Simulation summary

Ni3O(OH)4 (space group P-3m1) / r2SCAN+U+rVV10 (remark: the magnetic order is undecided) / maximum on-site magnetic moment: 1.71 μ_B / saturation magnetisation μ_0M_s: 0.00 T / energy gain of the FM state over the most stable alternative spin configuration: -35 meV per magnetic atom
Zr3B4 (space group Immm) / r2SCAN (remark: the magnetic order is undecided) / maximum on-site magnetic moment: 0.04 μ_B / saturation magnetisation μ_0M_s: 0.03 T / Fermi-level spin polarization magnitude: 29 % / energy gain of the FM state over the most stable alternative spin configuration: 0.0 meV per magnetic atom